DFT results

O vacancy in the vicinity of the a-InGaZnO₄/a-SiO₂ interface, at a depth of 2.2 Å in amorphous InGaZnO₄ from interface 2
functional: HISS
remark: one site in one model; the glass itself may hold the carrier; the defect moves or rebonds away from this site; an unsure charge correction; a lower structure may be missing; the same calculation in HSE06 missed its lab check
transition level above valence band of amorphous InGaZnO4 (+2/0): 3.36 eV

gallium mononitride [P6₃mc], wurtzite-type, stretched along [0001] with transverse and shear stresses relaxed to zero
functional: DFT (r2SCAN)
strain energy (at 13.4% tensile strain): 193.6 meV/atom
strain energy (at 15% tensile strain): 232.8 meV/atom
strain energy (at 17.5% tensile strain): 287.1 meV/atom

Ta2AlC [P63/mmc], Co on Ta's site
functional: RPBE on r²SCAN geometries
magnetic moment of Co: 1.03 μB

gaseous tris(dimethylamido)bismuth (Bi(NMe2)3), C atom (bonded to 3 H and N; one of 6 alike), isolated-molecule calculation
functional: r²SCAN ΔSCF on r²SCAN+rVV10 geometries
remark: its lab check passed, but lacked some of these elements
core-level C 1s binding energy (from the vacuum level, calibrated to one measured line): 290.77 eV
core-level C 1s binding-energy shift (relative to C bonded to 4 H in gaseous CH4): -0.07 eV
initial-state part of the C 1s shift (relative to C bonded to 4 H in gaseous CH4): 0.85 eV
final-state (screening) part of the C 1s shift (relative to C bonded to 4 H in gaseous CH4): -0.92 eV

wurtzite AlN [P63mc], O on N's site next to a vacancy of Al, charge +1, spin 3/2, about Cs symmetry, nucleus: Al with 4 N at 1.88 to 1.90 Å, 1.9 Å from the atom with the most spin, mean of 2 alike
functional: hybrid DFT (HSE06)
remark: a state with opposed spins is lower; the ground state is unsure; the isotropic part lacks core polarization
isotropic ²⁷Al hyperfine coupling a: -8.76 MHz
axial ²⁷Al hyperfine coupling b (A∥ = a + 2b): 0.44 MHz

CH₃C(C)OH* → CH₃C(C)O* + H* on Ir(111)
functional: RPBE//rev-vdW-DF2
activation barrier from the adsorbed reactant: 0.38 eV

dissociation of adsorbed SiCl₃F into SiCl₂F* and Cl* on Si-terminated TaSi₂(10-12)
functional: RPBE//rev-vdW-DF2
energy of the transition state relative to the gas-phase reactant: 0.97 eV

gas-phase bond fission of BHI₂ yielding BHI + I
functional: ωB97M-V//ωB97X-D3(BJ)
remark: not checked against measurements
bond dissociation energy at 0 K: 3.52 eV